We ran r2SCAN meta-GGA on Fe2RuCo3Ga6 in C2/m (remark: doubtful: the cell and its end members may not have kept one structure) and found that its E_mix (ref. FeCoGa2 and RuCoGa2, both P4/mmm) is 0.068 meV atom⁻¹.